First-principles data

Au2 Ga2 Zn1 (P6$_{3}$/mmc), Cd$_{Au}$ defect, 1 of 12 replaced by r2SCAN+SOC → energy of substitution 0.92 eV
As2 Ga1 In3 P2 (R3m), Ge$_{As}$ defect (site 3 of 4), 1 of 12 replaced by LDA (remark: doubtful: it includes the strain energy of another functional's geometry) → energy of substitution 1.17 eV
Mo4 Nb2 W1 (R3m), Ta$_{Nb}$ defect (site 1 of 2), 1 of 8 replaced by MACE-MPA-0 (machine-learned potential) → energy of substitution -0.13 eV
chalcopyrite CuBSe$_{2}$, Ta$_{Cu}$ defect, 1 of 8 replaced by vdW-DF2 (remark: doubtful: it includes the strain energy of another functional's geometry) → energy of substitution 3.64 eV
Hf4SSe6Te (P3m1), As substituting for Se (site 6 of 6), 1 in 24 by SevenNet-l3i5 (machine-learned potential) (remark: doubtful: it includes the strain energy of another functional's geometry) → energy of substitution 1.81 eV
L12 VPd$_{3}$, In$_{V}$ defect, 1 of 8 replaced by HSE06 (remark: doubtful: it includes the strain energy of another functional's geometry) → energy of substitution -1.34 eV
Mo1 Se2 Te4 W2 (P$\bar{6}$m2), Fe$_{Mo}$ defect, 1 of 4 replaced by MACE-MPA-0 (machine-learned potential) (remark: doubtful: it includes the strain energy of another functional's geometry) → energy of substitution 1.93 eV
Al16 Rh7 Ti6 (Fm$\bar{3}$m), Cd$_{Al}$ defect (9-fold site), 1 of 16 replaced by PBEsol → energy of substitution 1.96 eV